First-principles data

## InP [#216], Li interstitial at the In-core 30° Shockley partial dislocation, Burgers vector 1/6⟨112⟩, line along ⟨110⟩, glide plane (111), core structure: glide set, with its core atoms paired along the line, one defect per 16.7 Å of line
r²SCAN results
remark: this method missed its lab check in Si; includes the potential of a charged line, which depends on the cell
dislocation binding energy for a Fermi level 0.56 eV above the valence band maximum, positive if attractive: 0.36 eV
dislocation binding energy for a Fermi level 1.01 eV above the valence band maximum, positive if attractive: 0.36 eV